Compound & Space group & Case & expt. & Functional & Remark & Bulk resistivity at room temperature [μΩ·cm] \\
\hline
ordered Mo$_{0.5}$W$_{0.5}$C & P6$_3$/mmc & - & - & r2SCAN & - & 40.9 \\
InOScY$_2$ & P4/mmm & - & - & PBEsol & - & 37.6 \\
Al$_3$CoGe$_2$Sc$_3$ & P$\bar{6}$2m & - & - & r2SCAN & - & 32.9 \\
InLaZn$_4$ & Cmmm & - & - & r2SCAN & - & 19.0 \\
Hf3NbC2N2 & P-6m2 & - & - & r2SCAN & - & 32.7 \\
GaSc$_2$Zr & P4/mmm & - & - & PBEsol & - & 45.3 \\
Ti4N3O & Cmmm & - & - & r2SCAN & - & 23.1 \\
Al$_3$CoGe$_2$Nb$_3$ & P$\bar{6}$2m & - & - & PBEsol & - & 54.8 \\
GeRu$_2$Zn & P4/mmm & - & - & PBEsol & - & 17.4 \\
RhPt & P4/nmm & - & - & r2SCAN & - & 8.4 \\
CaPdTe & P-6m2 & on the lattice of SrPdTe & - & r2SCAN & doubtful & 195.6 \\
Ga$_2$InLaZn & Imm2 & on the lattice of LaAuInGa2 & - & PBEsol & - & 26.2 \\
MoTa$_2$Zr & P4/mmm & - & - & r2SCAN & - & 32.9 \\
CuLaNiSc & Amm2 & - & - & PBEsol & - & 51.5 \\
CN$_4$Ta$_4$V & P3m1 & - & - & PBEsol & - & 27.5 \\
NbTa2W3 & Amm2 & - & - & PBEsol & - & 6.7 \\
C$_2$Hf$_4$PSi & P$\bar{6}$m2 & - & - & PBEsol & - & 30.3 \\
PdScSi & P$\bar{6}$2m & - & - & PBEsol & - & 34.7 \\
STi$_2$ & P$\bar{3}$m1 & - & STi2 (Pnnm): resistivity 300 μΩ cm (293 K) & PBEsol & - & 45.8 \\
BNiTi & Cmcm & - & - & r2SCAN & - & 17.3 \\
CSiV$_2$ & Pmn2$_1$ & - & - & PBEsol & - & 33.9 \\
W3Mo & P4/nmm & - & - & PBEsol & - & 5.7 \\
TaW$_3$ & Cmcm & - & - & r2SCAN & - & 4.5 \\
MoRuNi2 & I-4m2 & - & - & r2SCAN & - & 23.1 \\
AlNb & Cmmm & - & - & PBEsol & - & 10.5 \\
LaNiRh & Imma & - & - & r2SCAN & - & 36.2 \\
B$_2$CuLaRu & I$\bar{4}$m2 & - & - & r2SCAN & - & 26.8 \\
Ti2VMo2 & R-3m & - & - & r2SCAN & - & 56.0 \\
HfTi3N4 & Pmm2 & - & - & PBEsol & - & 19.9 \\
MgTaTi & P4/nmm & - & - & PBEsol & - & 54.7 \\
C$_2$NbTi & P4/mmm & - & - & PBEsol & - & 15.6 \\
MgZr$_3$ & P6$_3$/mmc & - & - & PBEsol & doubtful & 111.6 \\